r2SCAN gives trigonal Cd₄S₃Te (space group P3m1) a frequency of the lowest Γ-point optical mode (negative values denote imaginary frequencies) of 24.63 cm-1.
PBEsol predicts that orthorhombic Mn₄InAlB₄ (space group Cmmm) (remark: doubtful: it relaxed to a cell whose proportions differ from the given one's by over 8%) has an enthalpy of formation of -0.35 eV per atom.